Computed values

According to PBEsol ΔSCF on r²SCAN+rVV10 geometries, a surface N atom (bonded to 2 Si, and to Ga of the adsorbate; 1.4 Å below the adsorbate-free surface's top heavy atom) beside the adsorbed product of the step N-H* + GaEt3 → N-GaEt2* + C2H6 on β-Si3N4(0001) with 6.0 NH2 and 6.0 NH per nm² (coverage 0.67 per nm²) (remark: its lab check passed, but had no case like this; the product may have lower forms) has a N 1s BE (vs. E_vac of the adsorbate-free surface, one-point calibration to experiment) of 400.18 eV and a N 1s chemical shift referenced to the substrate's own N 1s line of -0.37 eV.

At the r²SCAN ΔSCF on r²SCAN+rVV10 geometries level, an N atom (in C6H18HfN3; bonded to 2 C and Hf; one of 2 alike) of the adsorbed product of the step Hf(NMe2)4 → Hf(NMe2)3* + NMe2* on unfunctionalized (0001) face of hexagonal La2O3 (adsorbed at an areal density of 0.83/nm²) (remark: its lab check passed, but had no case like this; the product may have lower forms; a little less sure, as it converged slowly) shows a N 1s BE (vs. E_vac of the adsorbate-free surface, one-point calibration to experiment) of 401.48 eV.